Task: estimate the DFT (r2SCAN) result for the (0 1 0) surface of ordered Co2Hf0.5Zr0.5Si2 (space group C2/m, #12) (film thickness 3.7 Å).
Answer: E_surf 2.6 J m⁻²

Q: What does DFT-PBEsol give for the Va_Sn^0 defect (site 2 of 3) in ordered Sn0.75Ge0.25O2 (space group Pmmm, #47) (24-site supercell)?
A: The computed maximum bandgap in the neighbourhood of the Fermi energy is 0.955 eV and the computed gap between the highest occupied and lowest unoccupied levels is 0.000 eV.

Task: estimate the DFT-PBEsol result for the (0 1 0) surface of PtNiSi2 (space group Pmc21, #26) (film thickness 11.6 Å).
Answer: E_vac − E_F 4.8 eV

Task: estimate the DFT-PBEsol result for Cd5HgSTe5 (space group P1, #1).
Answer: volume 33 Å^3/atom